bixbyite In2O3 (Ia-3, #206), Sn_In-V_In pair, charge -1, spin 1/2, on the In site with 6 O at a mean 2.18 Å and the In site with 6 O at a mean 2.19 Å, about C1 symmetry, nucleus: In with 6 O at 2.08 to 2.28 Å, 2.28 Å from the atom with the most spin by DD-PBE0 on HSE06 geometries (remark: this charge is never the stable one; the isotropic part lacks core polarization) → A_iso(¹¹⁵In) -118 MHz, ¹¹⁵In dipolar hyperfine coupling T (A∥ = A_iso + 2T) -1.32 MHz
InGaZnO4 (P2/m, #10), V_Zn, Ga and Zn ordered in rows, charge +1, spin 1/2, about C1 symmetry, nucleus: In with 6 O at 2.15 to 2.23 Å, 4.69 Å from the atom with the most spin by HSE06 (remark: the state is in doubt; the isotropic part lacks core polarization) → A_iso(¹¹⁵In) -7.26 MHz, ¹¹⁵In dipolar hyperfine coupling T (A∥ = A_iso + 2T) 0.20 MHz